Computed values

formula & space group & case & functional & result & expt. \\
\hline
Ag2RaGeS4 & I-42m & - & GGA-PBEsol & net magnetization 0.00 μB per atom & - \\
δ-ZrH2 & Fm-3m & - & r²SCAN & mass per unit volume 5.61 g/cm^3; signed distance to the hull of all other phases (positive above) 10 meV atom⁻¹; cohesive energy (E_coh) 4.08 eV/atom; total DOS at the Fermi energy 0.52 per eV per atom & ZrH2 (I4/mmm): cohesive energy = 4.19 eV per atom; ZrH2 (tetragonal, I4/mmm): density = 5.62 g/cm³ (298 K) \\
CuVBr4 & Cmcm & - & r2SCAN+rVV10 & average volume per atom 24.3 Å³/atom & - \\
PrFe2SiC & Cmcm & no spin & GGA-PBE & shear modulus 87 GPa; Young's modulus (Y) 221 GPa & - \\
Cs2AgFeF6 & Fm-3m & - & GGA-PBE & net magnetization 0.00 μB per atom & - \\
Tl2AgVS4 & Fddd & - & r2SCAN+rVV10 & average volume per atom 25.1 Å³/atom & - \\
Al2GeAs2Te & R3m & - & HSE & calculated direct band gap 1.43 eV & - \\
Ca2SeI2 & P-3m1 & - & r2SCAN+rVV10 & net magnetization 0.00 μB per atom & - \\